Calculated properties

DFT (r2SCAN) run on SrMn2Co2Al2Ge2 (P4mm) finished: formation energy = -0.36 eV per atom
r²SCAN+rVV10 run on Mn2Sc2S5 (I-4) finished: formation energy = -1.71 eV per atom
r²SCAN+U run on Cu2NiO3 (P-1) finished: formation energy = -0.94 eV per atom
DFT (r2SCAN) run on Ir3Ge7 (Im-3m) finished: formation energy = -0.23 eV per atom
r²SCAN+rVV10 run on La3MoAs5 (Pnma) finished: formation energy = -1.14 eV per atom
hybrid DFT (HSE06) run on Ba3Re2O9 (R-3m) finished: formation energy = -2.26 eV per atom
DFT (r2SCAN) run on NiGa (P6/mmm) finished: formation energy = -0.40 eV per atom [expt.: NiGa (B2, Pm-3m): formation enthalpy -0.47 eV/atom]
DFT (r2SCAN) run on bismuth sesquioxide (Pc) finished: formation energy = -1.19 eV per atom [expt.: Bi2O3 (monoclinic, P21/c): formation enthalpy -574 kJ/mol (298 K)]
DFT (r2SCAN) run on CuC (Immm), spin polarization neglected finished: formation energy = 0.80 eV per atom
r²SCAN+rVV10 run on Ga3Bi5 (C2/m) finished: formation energy = 0.03 eV per atom
DFT (r2SCAN) run on Ba5Zr2P3 (P21/c) finished: formation energy = -0.92 eV per atom
r²SCAN+rVV10 run on scandium sesquitelluride (R-3m) finished: formation energy = -1.38 eV per atom
DFT (r2SCAN) run on Hf4NiB (P21/m) finished: formation energy = -0.32 eV per atom
DFT (PBEsol) run on cubic BaOsO3 finished: formation energy = -1.77 eV per atom
r²SCAN+rVV10 run on Mn3CoP3 (P21/m) finished: formation energy = -0.59 eV per atom
DFT (r2SCAN) run on Nb4B (P42/mnm) finished: formation energy = -0.30 eV per atom
r²SCAN+rVV10 run on PdAs2S4 (Pca21) finished: formation energy = -0.25 eV per atom
DFT (r2SCAN) run on HfTa2W4 (R-3m) finished: formation energy = -0.06 eV per atom
DFT (r2SCAN) run on Ca2GaSnN3 (Cm) finished: formation energy = -0.72 eV per atom
DFT (r2SCAN) run on AgAlI4 (I-4) finished: formation energy = -0.66 eV per atom
r²SCAN+rVV10 run on Fe2HfSe4 (P-1) finished: formation energy = -0.86 eV per atom
DFT (r2SCAN) run on Sr3PtN2S2 (P-1) finished: formation energy = -1.43 eV per atom
DFT (r2SCAN) run on MgNiAs (Pnma) finished: formation energy = -0.50 eV per atom
DFT (r2SCAN) run on dimanganese silicate (Fddd) finished: formation energy = -2.40 eV per atom [expt.: Mn2SiO4 (tephroite, Pnma): formation enthalpy -413.5 kcal/mol, or -2.562 eV/atom (298 K)]